At the rVV10 level, a freestanding sheet of SnCl2 in C2/m, No. 12 (1 layer) shows a CBM depth below vacuum of 4.48 eV. According to r2SCAN, a neutral Ni vacancy defect in WRhPtNi in I-4m2, No. 119 (32-atom cell) has a near-Fermi-level density of states (DOS, window half-width ≈ 0.4 eV) of 0.659 states/eV per atom. According to r2SCANh, Zr substituting for Ti in TiSn3S2Se6 in P3m1 (1 in 4) has a theoretical largest energy gap near the Fermi level of 0.829 eV and a theoretical occupied-unoccupied gap of 0.829 eV. According to r2SCAN, Fe4CoSi in P4/mmm, No. 123 has a near-Fermi-level density of states (DOS, window half-width ≈ 0.2 eV) of 0.527 states/eV per atom, a near-E_F spin polarization of -37.19 % and a maximum local spin moment of 2.982 Bohr magnetons. According to HSE06, a (100) slab of LaZn4 in Cmcm, No. 63 (12.5 Å film) has a theoretical energy band gap of 0.00 eV. At the r2SCAN level, RuRh5Al6 in Immm shows a cell volume per atom of 13.2 A^3/atom. At the r2SCAN+rVV10 level, Hg-site Cu in HgCN2 in P21/c, No. 14 (1 in 8) shows a total magnetization of the cell of 1 Bohr magnetons and a maximum local spin moment of 0.568 Bohr magnetons. According to r2SCAN, Ni-site Al in Mn5Ni in P-62m, No. 189 (25% Al) has an a-axis lattice constant of 4.277 Å, a unit-cell parameter c of 3.981 Å, an average distance from the dopant site to its 12 nearest neighbors of 2.526 Å and a change in average atomic volume of 1.488 %. According to PET-OMAD-S (machine-learned potential), a (110) slab of Sc3BiTe2 in I4/mmm, No. 139 (8.8 Å film) has a surface energy σ of 0.47 J/m2. At the r2SCAN+SOC level, ordered MgSe0.5Te0.5 in P3m1, No. 156 (remark: doubtful: it includes the strain energy of another functional's geometry) shows a formation energy per atom of -1.23 eV per atom. At the PET-OMAD-S (machine-learned potential) level, Ag-site Au in Sr2YAg2 in P4/mbm, No. 127 (1 in 12) shows a substitution energy of -1.06 eV. At the optB88-vdW level, a sheet of Bi3SbGa2Te9 in Cm (1 layer) (remark: doubtful) shows a VBM depth below vacuum of 5.10 eV.